DFT results

formula  space group  system  theory  remark  result
Sc2CrH6  Fm-3m  neutral H vacancy, 36-atom cell, from the pure elements  SevenNet-l3i5 (machine-learned potential)  -  formation energy 1.02 eV
(100) Pd4Sn surface  Fdd2  7.2 Å film  DFT (r2SCAN)  doubtful: the cells may differ in a second way, such as a distortion that only some of them made, so their differences needn't come from the stated change  work function 4.84 eV